PBEsol + non-self-consistent spin-orbit coupling on rescaled r2SCAN geometries run on Ru-Al compound RuAl [Pm-3m], freestanding (100) thin film (t = 1.94 nm), 13 atomic layers, both faces Al-terminated, 300 K, current along [011] (remark: not checked against measurements) finished: ballistic conductance per unit width for a Fermi level shift of -0.2 eV = 30.5 G₀/nm, ballistic conductance per unit width for a Fermi level shift of -0.1 eV = 28.1 G₀/nm, ballistic conductance per unit width for a Fermi level shift of +0.1 eV = 22.6 G₀/nm, ballistic conductance per unit width for a Fermi level shift of +0.2 eV = 19.4 G₀/nm
HSE06 on r2SCAN geometries run on amorphous In-Zn oxide (In:Zn = 1:1), O atom (bonded to 1 In and 3 Zn at 1.95 to 2.15 Å), defect-free, quenched sample 3 (remark: such values missed their lab check; a learned potential made the glass) finished: ¹⁷O NMR quadrupolar coupling parameter C_Q = 2.87 MHz
PBEsol ΔSCF on r2SCAN geometries run on Si2N2O [Cmc2_1], O vacancy paired with a N antisite on the O site (VO–NO), charge +1, atom: N with 3 Si at 1.65 to 1.76 Å, 2.7 Å from the defect (remark: such values missed their lab check) finished: change in nitrogen 1s binding energy from its perfect-crystal value = 1.35 eV
B2GP-PLYP-D3(BJ)//ωB97X-D3(BJ) run on gas-phase dissociation Ni(CO)3(NCMe) → Ni(CO)3 + MeCN, NCMe: acetonitrile (remark: not checked against measurements) finished: bond dissociation energy at 0 K = 1.14 eV